[HSE06-D3(BJ)//r2SCAN+rVV10 with a ωB97M-V cluster correction] (111) surface of germanium with every outermost atom terminated by a single hydrogen atom, etch step (*Ge)3Ge(NH2) + H2O(g) → (*Ge)2Ge(NH2)(OH) + *GeH (H2O breaking the Ge-Ge back bond), computational cell spanning 1.25 nm² in the surface plane (remark: not checked against measurements): E_ads = E(surface + reactant) − E(surface) − E(reactant) = -0.31 eV, product energy relative to the separated reactants = 0.77 eV
[rev-vdW-DF2//r2SCAN+rVV10] low-cristobalite SiO2(101) with 4.9 single silanol groups per square nanometre, reaction Co(CO)3(NO) → Co(CO)2(NO)* + CO (neutral ligand's displacement), cell cross-section 1.63 nm² parallel to the surface (remark: not checked against measurements): adsorption energy before reaction, E(adsorbed) − E(separated) = -0.39 eV, energy of reaction between isolated reactants and isolated products = 0.91 eV, reaction energy from separated reactants to adsorbed products, before desorption = 0.77 eV, desorption energy E_des (gaseous product) = 0.14 eV
[HSE06-D3(BJ)//r2SCAN+rVV10 with a CCSD(T) cluster correction] Si(100)-(2×1):H with one H per dimer atom, etch step (*Si)2(*SiH)Si• + HCl(g) → (*Si)2(*SiH)SiCl + H(g) (the dangling bond taking Cl from HCl), computational cell spanning 1.18 nm² in the surface plane (remark: not checked against measurements): E_ads = E(surface + reactant) − E(surface) − E(reactant) = -0.16 eV, E(separated products) − E(separated reactants) = 0.32 eV, reaction energy from separated reactants to adsorbed products = 0.33 eV, desorption energy E_des of the volatile product = -0.01 eV
[HSE06-D3(BJ)//r2SCAN+rVV10] 4H-SiC(000-1) with all other sites capped by H, reaction GeH4(g) → GeH3* + H* (dissociative adsorption) at two neighbouring top atoms (bare C and bare C), cell cross-section 0.98 nm² parallel to the surface (remark: not checked against measurements): adsorption energy before reaction, E(adsorbed) − E(separated) = -0.38 eV, reaction energy from separated reactants to product = -4.48 eV